zinc-blende Si$_{0.5}$Ge$_{0.5}$, complex formed by Ga at the Si position and Sn at the Ge position, long-range-ordered alloy / r2SCAN / lowest energy found at a separation of 4.6 Å relative to the nearest-neighbor pair (charge state -1) -0.10 eV